{"formula": "hydroxylated monoclinic ZrO₂ (1̄11) surface with 4.5 bridging OH/nm², after uptake of 1.5 HF/nm²", "case": "1.33 nm² slab cell", "xc": "r²SCAN+rVV10", "remark": "a rebuilt layer, which a real surface needn't reach", "avg. Bader partial charge, added F on 1 Zr [e]": -0.78, "mean F-Zr bond length for added fluorine bonded to 1 Zr [angstrom]": 2.045}
{"formula": "OH-terminated a-HfO₂ (6.7 OH/nm² before exposure) after taking up 6.7 HF/nm²", "case": "1.20 nm² slab cell", "xc": "r²SCAN+rVV10", "remark": "a rebuilt layer, which a real surface needn't reach; one patch of a glass that a learned potential made", "avg. Bader partial charge, added F on 1 Hf [e]": -0.77, "mean F-Hf bond length for added fluorine bonded to 1 Hf [angstrom]": 2.029}
{"formula": "AlN(10-10), with one OH on each top Al and one H on each top N, after adsorbing 6.5 HCl per nm²", "case": "0.93 nm² slab cell", "xc": "r²SCAN+rVV10", "remark": "a rebuilt layer, which a real surface needn't reach; the starting surface has a lower form", "mean Bader charge (added Cl held by hydrogen bonds alone) [e]": -0.77}
{"formula": "Cu(111) surface carrying 1.5 adsorbed iodine atoms per nm², with no termination before adsorption", "case": "0.66 nm² slab cell", "xc": "r²SCAN+rVV10", "mean Bader charge (added I bonded to 3 Cu, in an hcp hollow) [e]": -0.30, "mean I-Cu bond length (added I bonded to 3 Cu, in an hcp hollow) [Å]": 2.651}
{"formula": "Al(110) surface carrying 6.7 adsorbed iodine atoms per nm², with no termination before adsorption", "case": "0.90 nm² slab cell", "xc": "r²SCAN+rVV10", "avg. Bader partial charge, added I on 1 Al [e]": -0.68, "mean I-Al bond length for added iodine bonded to 1 Al [angstrom]": 2.560}
{"formula": "initially bare InP(110), after adsorbing 2.7 F per nm²", "case": "1.47 nm² cell", "xc": "r²SCAN+rVV10", "remark": "a rebuilt layer, which a real surface needn't reach", "avg. Bader partial charge, added F on 1 P [e]": -0.83, "mean F-P bond length for added fluorine bonded to 1 P [angstrom]": 1.591}
{"formula": "TiO₂(110) (rutile, initially clean) + 7.8 HCl(ads) per nm²", "case": "1.15 nm² slab cell", "xc": "r²SCAN+rVV10", "remark": "a rebuilt layer, which a real surface needn't reach; sensitive to the slab's thickness", "avg. Bader partial charge, added H on 1 O [e]": 0.64, "mean H-O bond length for added hydrogen bonded to 1 O [angstrom]": 0.994}
{"formula": "initially bare Si0.5Ge0.5(100), with buckled dimers (p(2×2)), after adsorbing 6.5 HF per nm²", "case": "1.23 nm² slab cell", "xc": "r²SCAN+rVV10", "remark": "a rebuilt layer, which a real surface needn't reach; one random arrangement of the alloy", "avg. Bader partial charge, added F on 1 Si [e]": -0.87, "mean F-Si bond length for added fluorine bonded to 1 Si [angstrom]": 1.587}